DFT results

formula	symmetry	method	remark	CBM effective mass [m₀]
In5 N1 P4	I4̄	DFT (r2SCAN)	-	0.05
Br3 Cl2 I1 In2 Mg2	Fmmm	BEEF-vdW	doubtful	0.32
Cd3 Mg2 Se3 Te3 Zn1	Cm	DFT-LDA	-	0.08
HgZn4SSe4	I-4m2	DFT (r2SCAN)	-	0.11
Mg4 S4 Se1 Te1 Zn2	Cm	hybrid DFT (HSE06)	-	0.22
H2 I1 K1 S1	Pmma	hybrid DFT (HSE06)	-	0.41
Ca2 O7 Sb2	P1̄	DFT (r2SCAN)	-	0.43
LaY2O4I	P4/mmm	r2SCAN+D3(BJ)-ATM	-	0.83
Al1 I4 Na1	I4̄	DFT (PBEsol)	-	0.40
Mg4 S1 Se1 Te2	Cm	DFT (r2SCAN)	-	0.24
MgHg2Zn2Te5	I-4m2	vdW-DF-C09	-	0.05
Mg1 Te5 Zn4	I4̄m2	DFT (PBEsol)	-	0.10
Ga2 Se5	I4/m	DFT (PBEsol)	-	0.19
Cs2K2TiTe4	C222	hybrid DFT (HSE06)	doubtful	5.38
Cs1 H4 N2 Rb1	Pm	DFT (PBEsol)	-	0.39
Ca1 Cd1 Se4 Zn2	Pmm2	DFT (PBEsol)	-	0.13
Ag3 Hf1 Na1 Se4	P4̄3m	MS1	-	0.27
HgAlGaSe2	C2/m	mTASK	doubtful	0.40
Br1 Cl1 Cs2 I4 Pb2	Amm2	BEEF-vdW	-	0.24
Cd1 Pb4 S2 Se3	Imm2	hybrid DFT (HSE06)	-	0.69
At2 Cd1	I4̄2d	DFT (r2SCAN)	-	0.22
Bi1 Br2 Ca4 P1	P2/m	DFT (PBEsol)	doubtful	0.31
Mg2 O4 Pd1	Cmmm	DFT (PBEsol)	doubtful	0.74
vacancy-ordered double perovskite Cs₂ZrBr₆	-	DFT (PBEsol)	doubtful	1.48